DFT results

amorphous Ga-Zn oxide (Ga:Zn = 1:5), O atom (bonded to 2 Ga and 1 Zn; 2.76 Å from the defect) at interstitial H (charge -1; as a hydroxyl; nearest metals Ga at 2.3 Å, Zn at 2.6 Å, Zn at 2.7 Å, Ga at 2.7 Å and Ga at 3.4 Å) / HSE06 on r2SCAN geometries (remark: such values missed their lab check; a learned potential made the glass; metals trap two of the electrons, and in HSE06 such forms are almost never as stable as charge +1) / ¹⁷O quadrupolar coupling constant C_Q 5.73 MHz